At the DFT (PBEsol) level, a (100)-oriented slab of ZrVSb (zirconium vanadium antimonide) (approximately 8 Å thick, indexed in the ordered unit cell, with Bi on the outermost Sb sites) shows a theoretical energy band gap of 0.00 eV.
According to PBEsol+D3(BJ), a (001)-oriented surface of KLiCu2Br4 (potassium lithium copper bromide) in I222, No. 23 (12.5 Å thick film) has a theoretical energy band gap of 2.21 eV.
At the HISS level, a (100)-oriented surface of IrZn8 intermetallic in I4/mmm, No. 139 (12.2 Å thick film) shows a theoretical energy band gap of 0.00 eV.
According to DFT (r2SCAN), Cs3Ag2Cl3Br2 in I4/mmm, No. 139 has a theoretical energy band gap of 2.36 eV.
At the PBEsol+DMFT level, Cu2CrS4 in I-42m shows a theoretical energy band gap of 0.25 eV.
At the HISS level, a (11-20)-oriented surface of Ga5PAs3Sb in R3m, No. 160 (8.1 Å thick film) shows a theoretical energy band gap of 1.74 eV.
According to TASK, Sb2SSeI2 in Pm, No. 6 has a theoretical energy band gap of 1.59 eV.
At the hybrid DFT (HSE06) level, the (110) surface of Zr5TiZn4 in P4/mmm (6.9 Å film) shows a theoretical energy band gap of 0.00 eV.
At the DFT (LDA) level, CdHg4Se2S3 in C2, No. 5 shows a theoretical energy band gap of 0.00 eV.
At the hybrid DFT (HSE06) level, Bi2SbTe4 in Imma, No. 74 shows a theoretical energy band gap of 0.00 eV.
According to DFT (PBEsol), a (11-20)-oriented surface of Hf2Te3 (hafnium telluride) in R-3, No. 148 (10.3 Å thick film) has a theoretical energy band gap of 0.00 eV.
At the TPSS level, Sr3Mg2As4 (strontium magnesium arsenide) in C2/m, No. 12 shows a theoretical energy band gap of 0.00 eV.